WC run on FeB-type titanium monosilicide in #62, +2% [001] uniaxial strain finished: mean density of states in a window of roughly ±0.2 eV centred on EF = 0.334 states/eV per atom
DFT-PBE run on HfTiN in Cmmm, -2.4% uniaxial strain along [010] finished: atomic volume = 13.8 Å³ per atom
PW91 run on HfTiVN₃ in #164, P3̄m1 ordering, 33% unlike pairs (remark: doubtful: it includes the strain energy of another functional's geometry) finished: formation energy per atom = -1.44 eV atom⁻¹
DFT-PBE run on Pb4Sn3Te7 in C2/m, +3% uniaxial strain along [100], other dimensions held finished: calculated VBM–CBM gap = 0.39 eV
DFT (LDA) run on WVSe₂Te₂ in #187, in the WMoSe₂Te₂ lattice finished: mean density of states in a window of roughly ±0.2 eV centred on EF = 0.426 states/eV per atom, spin polarization around the Fermi energy = -12.24 %, max. atomic spin moment ms = 0.689 Bohr magnetons
DFT-PBE run on WTiCAl in R3m (remark: without LO-TO splitting) finished: highest optical phonon frequency at Γ = 694 cm⁻¹
DFT-PBEsol run on In₂Ga₃P₂As₃ in #44, -4.5% [001] uniaxial strain finished: lattice constant a = 4.108 angstrom, lattice constant b = 4.130 angstrom, lattice parameter c = 27.55 angstrom, density = 5.155 g cm⁻³, average nearest-neighbor distance = 2.441 angstrom, shortest bond length from Ga to its first coordination sphere = 2.392 angstrom
DFT (LDA) run on Pb₂SnTiO₆ in #25 finished: calculated VBM–CBM gap = 1.72 eV
DFT-PBE run on IrNiGe₂ in #31, biaxially strained by +0.5% in the (001) plane finished: d_max from Ir to its first coordination shell = 3.039 angstrom, lattice strain Δd/d0 of the (001) planes = -0.568 %
GLLB-SC run on TaNbO₅ in #26, (001) in-plane biaxial strain of -2.25%, no out-of-plane cell relaxation (remark: doubtful: a control may not isolate what it is meant to, or may not be quite as described) finished: calculated VBM–CBM gap = 5.24 eV
DFT-PBEsol run on PdSb₄ in #68 finished: lowest optical phonon frequency at Γ (imaginary shown as negative) = 26.60 cm⁻¹
DFT (LDA) run on Ni₃Zn₃GaSb in #38, at p = 12 GPa finished: mean density of states in a window of roughly ±0.2 eV centred on EF = 0.362 states/eV per atom
DFT-PBEsol run on Ti₂ZnN₂ in #99, at p = 10 GPa finished: lattice constant a = 3.843 angstrom, lattice parameter c = 4.502 angstrom, density = 4.723 g cm⁻³, average nearest-neighbor distance = 1.931 angstrom, mean first-shell distance at the Zn site = 1.896 angstrom
AM05 run on ScNiZn in #63 (remark: doubtful: it includes the strain energy of another functional's geometry) finished: formation energy per atom = -0.48 eV atom⁻¹
DFT-PBE run on Ni₂Cu₂InGa in #187 finished: lattice constant a = 4.232 angstrom, lattice parameter c = 5.250 angstrom, density = 8.748 g cm⁻³, average nearest-neighbor distance = 2.473 angstrom
r2SCAN+rVV10 run on WTi4C5 in R-3m finished: atomic volume = 10.1 Å³ per atom